DFT results

SrPb intermetallic [Cmcm, no. 63], r²SCAN meta-GGA geometry, axes labelled b, a, c from longest to shortest / LAK / Sharvin conductance per unit area through the (001) plane 0.246 ×10¹⁵ S/m² / Sharvin conductance per unit area through the (100) plane 0.207 ×10¹⁵ S/m² / Sharvin conductance per unit area through the (010) plane 0.144 ×10¹⁵ S/m² / Sharvin conductance per unit area through the (110) plane 0.208 ×10¹⁵ S/m² / Sharvin conductance per unit area through the (101) plane 0.240 ×10¹⁵ S/m² / Sharvin conductance per unit area through the (011) plane 0.236 ×10¹⁵ S/m²
L12 TiIr3, crystal structure from r2SCAN / r2SCAN + SOC / Sharvin conductance per unit area through the (001) plane 0.879 ×10¹⁵ S/m² / Sharvin conductance per unit area through the (110) plane 0.858 ×10¹⁵ S/m² / Sharvin conductance per unit area through the (111) plane 0.861 ×10¹⁵ S/m²
tetra-auricupride (CuAu), crystal structure from r2SCAN / HSE06 (remark: the lattice has imaginary phonons at 295 K in one or more functionals) / Sharvin conductance per unit area through the (001) plane 0.851 ×10¹⁵ S/m² / Sharvin conductance per unit area through the (100) plane 0.969 ×10¹⁵ S/m² / Sharvin conductance per unit area through the (110) plane 0.916 ×10¹⁵ S/m² / Sharvin conductance per unit area through the (101) plane 0.902 ×10¹⁵ S/m² / Sharvin conductance per unit area through the (111) plane 0.941 ×10¹⁵ S/m²
Ba3Sn5 intermetallic [Cmcm, no. 63], r2SCAN cell and atomic positions, with c > a > b / PBEsol / Sharvin conductance per unit area through the (001) plane 0.206 ×10¹⁵ S/m² / Sharvin conductance per unit area through the (100) plane 0.164 ×10¹⁵ S/m² / Sharvin conductance per unit area through the (010) plane 0.196 ×10¹⁵ S/m² / Sharvin conductance per unit area through the (110) plane 0.190 ×10¹⁵ S/m² / Sharvin conductance per unit area through the (101) plane 0.185 ×10¹⁵ S/m² / Sharvin conductance per unit area through the (011) plane 0.205 ×10¹⁵ S/m²
eta-phase (Nb3Ni2Si), crystal structure from r2SCAN / PBEsol / Sharvin conductance per unit area through the (001) plane 0.293 ×10¹⁵ S/m² / Sharvin conductance per unit area through the (110) plane 0.295 ×10¹⁵ S/m² / Sharvin conductance per unit area through the (111) plane 0.298 ×10¹⁵ S/m²
D1a WNi4, crystal structure from r2SCAN / r2SCAN + SOC / Sharvin conductance per unit area through the (001) plane 0.743 ×10¹⁵ S/m² / Sharvin conductance per unit area through the (100) plane 0.513 ×10¹⁵ S/m² / Sharvin conductance per unit area through the (110) plane 0.513 ×10¹⁵ S/m² / Sharvin conductance per unit area through the (101) plane 0.686 ×10¹⁵ S/m² / Sharvin conductance per unit area through the (111) plane 0.660 ×10¹⁵ S/m²
SrNiIn4 intermetallic [Cmcm, no. 63], r2SCAN-relaxed structure, a < c < b / HSE06 / Sharvin conductance per unit area through the (001) plane 0.433 ×10¹⁵ S/m² / Sharvin conductance per unit area through the (100) plane 0.552 ×10¹⁵ S/m² / Sharvin conductance per unit area through the (010) plane 0.364 ×10¹⁵ S/m² / Sharvin conductance per unit area through the (110) plane 0.544 ×10¹⁵ S/m² / Sharvin conductance per unit area through the (101) plane 0.523 ×10¹⁵ S/m² / Sharvin conductance per unit area through the (011) plane 0.434 ×10¹⁵ S/m²
LaMgRh [Pnma], r2SCAN structure, axes b < a < c / PBEsol / Sharvin conductance per unit area through the (111) plane 0.317 ×10¹⁵ S/m²